DFT results

Formula	Space group	Method	Average electron effective mass [m₀]
Sr$_{2}$HgMoO$_{6}$	I4/m, #87	r2SCAN+D3(BJ)	0.46
TaPtTl	F-43m, #216	LDA	0.72